AsSSi (P-1); HSE06 with spin-orbit coupling; excess of the least direct gap over the band gap by HSE06 with spin-orbit coupling: 0.59 eV; narrowing of HSE06's band gap by spin-orbit coupling: 0.00 eV